Calculations on an O atom (neighbours Zn at 1.96 Å (which has 4 O), In at 2.15 Å (5 O), In at 2.16 Å (5 O), Zn at 2.36 Å (6 O); H at 2.26 Å; 2.26 Å from the defect) at interstitial H (charge 0; as H on metal; nearest metals Zn at 1.7 Å, Zn at 1.8 Å, In at 2.4 Å, Zn at 2.5 Å and In at 3.2 Å) in amorphous InGaZnO4 with LAK on r2SCAN geometries (remark: a learned potential made the glass; this form is never the stable one in HSE06) yield an integrated s spin density within the atom's PAW sphere of 0.006 electrons and an atomic p spin population (PAW sphere) of 0.169 electrons.